Task: estimate the harmonic transition-state theory on r²SCAN+rVV10//rev-vdW-DF2 result for Zn(C2H5)(acac)* → Zn(C2H5)* + acac* on Ru(0001) (acac: acetylacetonate) (remark: the same calculation in rev-vdW-DF2 missed its lab check on barriers).
Answer: base-10 logarithm of the forward reaction rate constant in s⁻¹ at 200 °C 10.5, base-10 logarithm of the forward reaction rate constant in s⁻¹ at 300 °C 10.9, base-10 logarithm of the forward reaction rate constant in s⁻¹ at 400 °C 11.2, log10 of the reverse rate constant in s⁻¹ at 300 °C, per site at unit coverages 11.5 and log10 of the reactive sticking coefficient at 300 °C 0.0

Task: estimate the harmonic transition-state theory on optB88-vdW//rev-vdW-DF2 result for the dissociation step *SiF(CH3)3 → *SiF(CH3)2 + *CH3 on the (110) facet of Mo (remark: the same calculation in rev-vdW-DF2 missed its lab check on barriers; a lower path, on which other bonds change too, may exist).
Answer: base-10 logarithm of the forward reaction rate constant in s⁻¹ at 200 °C -4.1, base-10 logarithm of the forward reaction rate constant in s⁻¹ at 300 °C -1.3, base-10 logarithm of the forward reaction rate constant in s⁻¹ at 400 °C 0.7, log10 of the reverse rate constant in s⁻¹ at 300 °C, per site at unit coverages -7.4 and log10 of the reactive sticking coefficient at 300 °C -11.7